Formula  Space group  System  Functional  Remark  Work function [eV]
ordered CaSnAs0.5P0.5  -  (110)-cut slab, thickness ≈ 12 Å, Ba substituted for the outermost Ca  LDA  -  3.14
Ta2BSe2  #166  free-standing 2D crystal, 2 monolayers  r²SCAN+D3(BJ)  doubtful  5.30
PtAg3(010) surface  #12  film 7.1 angstroms in thickness  r²SCAN+SOC  -  4.36
RuPt4Pd(110) surface  #123  film 5.8 angstroms in thickness  MS-B86bl  -  5.30
Ba6Pt2Au(10-10) surface  #162  film 13.7 angstroms in thickness  GGA-PBEsol  -  2.34
In3Se2S2  C2/m  (110) surface, 11.1 Å film  r²SCAN  -  5.21
D023 MgAg3(100) surface  -  film 8.1 angstroms in thickness  r²SCAN+rVV10  -  4.02
Zr2Ga  P63/mmc  (11-20) surface, 9.6 Å film  HSE  -  4.02